| compound | case | method | remark | energy relative to AbbA BaaB stacking [meV per unit cell] | interlayer spacing between the facing atomic planes [Å] |
|---|---|---|---|---|---|
| antiparallel bilayer of GaSe-type InS in AbbA AccA stacking | sites labeled bottom to top, uppercase for anions and lowercase for cations | optB86b-vdW | not checked against measurements | 86.36 | 3.661 |
| bilayer of GaSe-type Ga2SSe (S-Ga-Ga-Se from the bottom) on GaS midway between AbbA BaaB and AbbA CbbC stacking | stacking order: bottom → top, anions: uppercase, in-plane lattices: strained to match | optB86b-vdW | not checked against measurements; sensitive to the choice of valence shells | 13.20 | 3.231 |
| bilayer of GaSe-type GaInSe2 (Se-Ga-In-Se from the bottom) on GaSe-type GaInSe2 (Se-In-Ga-Se from the bottom) in AbbA AccA stacking | sites labeled bottom to top, uppercase for anions and lowercase for cations | r²SCAN+rVV10 | not checked against measurements | 77.11 | 3.971 |
| bilayer of GaSe-type Ga2SSe (S-Ga-Ga-Se from the bottom) on GaSe midway between AbbA BaaB and AbbA CbbC stacking | stacking order: bottom → top, anions: uppercase, in-plane lattices: strained to match | rev-vdW-DF2 | not checked against measurements; sensitive to the choice of valence shells | 12.45 | 3.285 |
| bilayer of GaSe-type GaInS2 (S-In-Ga-S from the bottom) on GaSe midway between AbbA BaaB and AbbA CbbC stacking | stacking order: bottom → top, anions: uppercase, in-plane lattices: strained to match | rev-vdW-DF2 | not checked against measurements; sensitive to the choice of valence shells | 13.76 | 3.218 |
| antiparallel bilayer of GaSe-type AlTe with its upper layer shifted 7/12 of the cell's long diagonal from AbbA AccA stacking | sites lettered from the bottom, anions in capitals, AbbA BaaB is at 1/3 | r²SCAN+rVV10 | not checked against measurements | 11.54 | 3.675 |